Simulation summary

Task: estimate the WC result for RuFe in Cmmm.
Answer: N(E) within ~0.2 eV of EF 1.329 states/eV per atom, average Fermi velocity 3.628 10⁵ m/s, spin polarisation near the Fermi level 1.80 % and maximum site-projected spin moment 2.639 μ_B

Task: estimate the r²SCAN result for monoclinic RbBSe3 in P21/c, no. 14 ((100) in-plane biaxial strain of +0.8%).
Answer: maximum distance from Se to its first-shell neighbors 2.087 Å and strain component in the direction normal to (100) -0.515 %

Q: What does GGA-PBEsol give for a sheet of SbI2?
A: The WF is 4.61 eV.

Task: estimate the GGA-PBEsol result for InLiO in P4/mmm (-1.5% biaxial strain in the (001) plane).
Answer: volume per atom 12.9 Å3/atom

Q: What does GGA-PBE give for orthorhombic LaPO4 in Cmcm, no. 63?
A: The crystallographic density Dx is 5.366 g/cm^3, the mean NN distance is 1.769 Å, the a-axis lattice constant is 3.924 Å, the b-axis lattice constant is 13.18 Å, the cell parameter along the c axis is 5.598 Å and the ⟨d⟩ from the P site to its 6 NNs is 1.946 Å.
Experiment gives LaPO4 (monazite, P21/c) a density of 5.08 g/cm³ (calculated from cell).

Task: estimate the r²SCAN result for rhombohedral GaBAsP in R3m, no. 160.
Answer: hole effective mass mh* harmonically averaged over directions 0.221 m0

Q: What does GGA-PBE give for rhombohedral ordered Mg0.5Zn0.5O in R3m, no. 160?
A: The computed energy gap is 1.66 eV.
In experiments on Mg0.5Zn0.5O (alloy), the band gap is 4.5 eV (film).

Task: estimate the DFT-LDA result for trigonal Ti2ZrS3Se3 in P3m1, no. 156 (+1.5% [1-100] uniaxial strain) (remark: doubtful).
Answer: N(E) within ~0.2 eV of EF 0.235 states/eV per atom

Task: estimate the EAM (force field) result for orthorhombic Fe7Pt in Cmmm, no. 65.
Answer: incompressibility 206 GPa

Task: estimate the GGA-PBEsol result for tetragonal ordered Sn0.0625Si0.4375Ge0.5 in P-4m2, no. 115 (at p = 6 GPa).
Answer: volume per atom 20.6 Å3/atom

Task: estimate the optB88-vdW result for orthorhombic MnFe2Co in Imm2, no. 44.
Answer: N(E) within ~0.2 eV of EF 1.055 states/eV per atom, average Fermi velocity 2.627 10⁵ m/s, spin polarisation near the Fermi level 26.10 % and maximum site-projected spin moment 2.282 μ_B

Task: estimate the GGA-PBEsol result for tetragonal ordered Ge0.25Si0.75O2 in P-4, no. 81 (+2% [100] uniaxial strain) (remark: doubtful).
Answer: hole effective mass mh* harmonically averaged over directions 4.610 m0

Task: estimate the Tersoff (force field) result for trigonal C2Si in P3m1, no. 156 ((0001) in-plane biaxial strain of -1.2%) (remark: without LO-TO splitting).
Answer: maximum zone-center phonon frequency (no LO-TO splitting) 1356 cm-1

Task: estimate the GGA-PBEsol result for SnWO5 in Pm (+0.8% biaxial strain in the (001) plane).
Answer: volume per atom 13.8 Å3/atom

Q: What does PET-OMat-S+D3(BJ) (machine-learned potential) give for orthorhombic AgLiTa2O6 in Cmmm, no. 65 (at p = 6 GPa)?
A: The volume per atom is 11.5 Å3/atom.

Q: What does PBE+D3(BJ) give for t-Se (under biaxial strain of -3.6% in the (0001) plane, other dimensions fixed)?
A: The ⟨σ∥⟩ (tension positive) is -2.264 GPa.

Task: estimate the HSE06@PBE result for cubic BN in Fm-3m, no. 225.
Answer: computed energy gap 2.19 eV
In experiments on BN (hexagonal, P63/mmc), the band gap is 6.4 eV (approximate).

Q: What does MACE-MPA-0 (machine-learned potential) give for rhombohedral YAl3O6 in R3, no. 146?
A: The volume per atom is 9.9 Å3/atom.

Q: What does r²SCAN give for In3P2As in P3m1 (remark: without LO-TO splitting)?
A: The maximum zone-center phonon frequency (no LO-TO splitting) is 327 cm-1.

Task: estimate the GGA-PBEsol result for monoclinic ScGaO3 in C2/m, no. 12 (remark: doubtful).
Answer: computed minimum vertical band gap 3.458 eV

Task: estimate the PBE+D3(BJ) result for WVSe4 in P-3m1.
Answer: formation energy per atom -0.62 eV per atom

Task: estimate the PET-OMAD-S (machine-learned potential) result for rock salt SiC.
Answer: ΔE relative to the ZB phase 659.7 meV atom⁻¹

Q: What does PBE+D3(BJ) give for monoclinic HfSnS2Se2 in Pm, no. 6?
A: The computed energy gap is 0.00 eV.

Task: estimate the GGA-PBE result for GaSb in Cmcm (on the lattice of InSb).
Answer: N(E) within ~0.4 eV of EF 0.476 states/eV per atom